First-principles data

Mo2Al3 [Fdd2], on the lattice of Nb2Al3 / PBEsol+DMFT / highest long-lived on-site d-electron moment in the paramagnetic (PM) phase 0.268 Bohr magnetons / maximum instantaneous local moment of a d shell 1.821 Bohr magnetons / mass enhancement m*/m 1.208
LuScTi4Co6 [I4/mmm, no. 139] / PBEsol+DMFT / highest long-lived on-site d-electron moment in the paramagnetic (PM) phase 0.415 Bohr magnetons / maximum instantaneous local moment of a d shell 1.617 Bohr magnetons / mass enhancement m*/m 1.621
Nb2Pt3Zn [P4/mmm, no. 123] / PBEsol+DMFT / highest long-lived on-site d-electron moment in the paramagnetic (PM) phase 0.107 Bohr magnetons / maximum instantaneous local moment of a d shell 1.724 Bohr magnetons / mass enhancement m*/m 1.071
Rb2PdS2 [Immm, no. 71], -0.5% uniaxial strain along [100] / PBEsol+DMFT / highest long-lived on-site d-electron moment in the paramagnetic (PM) phase 0.024 Bohr magnetons / maximum instantaneous local moment of a d shell 0.789 Bohr magnetons
LiZrRhSn [F-43m, no. 216] / PBEsol+DMFT / highest long-lived on-site d-electron moment in the paramagnetic (PM) phase 0.000 Bohr magnetons / maximum instantaneous local moment of a d shell 1.187 Bohr magnetons
TiZn2Si [P4/mmm, no. 123], -1% biaxial strain in the (001) plane / PBEsol+DMFT / highest long-lived on-site d-electron moment in the paramagnetic (PM) phase 0.151 Bohr magnetons / maximum instantaneous local moment of a d shell 1.693 Bohr magnetons / mass enhancement m*/m 1.139
LuNiGa [P-6m2] / PBEsol+DMFT / highest long-lived on-site d-electron moment in the paramagnetic (PM) phase 0.060 Bohr magnetons / maximum instantaneous local moment of a d shell 1.016 Bohr magnetons / mass enhancement m*/m 1.144
Zr5VAu2 [P-4m2, no. 115] / PBEsol+DMFT (remark: not the ground state) / highest long-lived on-site d-electron moment in the paramagnetic (PM) phase 1.681 Bohr magnetons / maximum instantaneous local moment of a d shell 2.511 Bohr magnetons / mass enhancement m*/m 1.955
ZrFe4Au [F-43m, no. 216], -1% biaxial strain in the (001) plane / PBEsol+DMFT / highest long-lived on-site d-electron moment in the paramagnetic (PM) phase 1.565 Bohr magnetons / maximum instantaneous local moment of a d shell 2.262 Bohr magnetons / mass enhancement m*/m 3.702
NbIr2 [I4/mmm, no. 139] / PBEsol+DMFT / highest long-lived on-site d-electron moment in the paramagnetic (PM) phase 0.094 Bohr magnetons / maximum instantaneous local moment of a d shell 1.675 Bohr magnetons / mass enhancement m*/m 1.017
CoNiAgIr [Pmm2, no. 25] / PBEsol+DMFT / highest long-lived on-site d-electron moment in the paramagnetic (PM) phase 1.211 Bohr magnetons / maximum instantaneous local moment of a d shell 1.774 Bohr magnetons / mass enhancement m*/m 2.628
NiSb2 [Fm-3m, no. 225] / PBEsol+DMFT / highest long-lived on-site d-electron moment in the paramagnetic (PM) phase 0.039 Bohr magnetons / maximum instantaneous local moment of a d shell 0.965 Bohr magnetons / mass enhancement m*/m 1.153
CsPdO6I [P312, no. 149] / PBEsol+DMFT / highest long-lived on-site d-electron moment in the paramagnetic (PM) phase 0.019 Bohr magnetons / maximum instantaneous local moment of a d shell 1.108 Bohr magnetons
Pd3TeS3Se2 [Cm, no. 8] / PBEsol+DMFT / highest long-lived on-site d-electron moment in the paramagnetic (PM) phase 0.039 Bohr magnetons / maximum instantaneous local moment of a d shell 0.973 Bohr magnetons / mass enhancement m*/m 1.035
Ag3CoAl4 [P4/mmm, no. 123] / PBEsol+DMFT / highest long-lived on-site d-electron moment in the paramagnetic (PM) phase 0.330 Bohr magnetons / maximum instantaneous local moment of a d shell 1.330 Bohr magnetons / mass enhancement m*/m 1.288
CaMnSn [P4/nmm, no. 129] / PBEsol+DMFT (remark: not the ground state) / highest long-lived on-site d-electron moment in the paramagnetic (PM) phase 3.759 Bohr magnetons / maximum instantaneous local moment of a d shell 3.853 Bohr magnetons
Mn2FeCoNi8 [Fmmm] / PBEsol+DMFT (remark: not the ground state) / highest long-lived on-site d-electron moment in the paramagnetic (PM) phase 3.347 Bohr magnetons / maximum instantaneous local moment of a d shell 3.551 Bohr magnetons
CuC4N2H4Cl2 [C2/m, no. 12] / PBEsol+DMFT / highest long-lived on-site d-electron moment in the paramagnetic (PM) phase 0.743 Bohr magnetons / maximum instantaneous local moment of a d shell 0.879 Bohr magnetons
MnAl [Pm-3m, no. 221], +1.6% biaxial strain in the (110) plane / PBEsol+DMFT / highest long-lived on-site d-electron moment in the paramagnetic (PM) phase 2.612 Bohr magnetons / maximum instantaneous local moment of a d shell 2.998 Bohr magnetons
FeMn3Al2 [P4/mmm, no. 123] / PBEsol+DMFT / highest long-lived on-site d-electron moment in the paramagnetic (PM) phase 2.591 Bohr magnetons / maximum instantaneous local moment of a d shell 3.028 Bohr magnetons
CsCl-type RuSi / PBEsol+DMFT / highest long-lived on-site d-electron moment in the paramagnetic (PM) phase 0.000 Bohr magnetons / maximum instantaneous local moment of a d shell 1.398 Bohr magnetons / mass enhancement m*/m 1.056
Cu2NiSiS3Te [Cm] / PBEsol+DMFT / highest long-lived on-site d-electron moment in the paramagnetic (PM) phase 0.698 Bohr magnetons / maximum instantaneous local moment of a d shell 1.043 Bohr magnetons / mass enhancement m*/m 1.772
V2Al3 [C2/m] / PBEsol+DMFT / highest long-lived on-site d-electron moment in the paramagnetic (PM) phase 0.188 Bohr magnetons / maximum instantaneous local moment of a d shell 1.897 Bohr magnetons / mass enhancement m*/m 1.267
gamma-TiAl, +1.2% shear strain between [001] and [110] / PBEsol+DMFT / highest long-lived on-site d-electron moment in the paramagnetic (PM) phase 0.299 Bohr magnetons / maximum instantaneous local moment of a d shell 1.660 Bohr magnetons / mass enhancement m*/m 1.298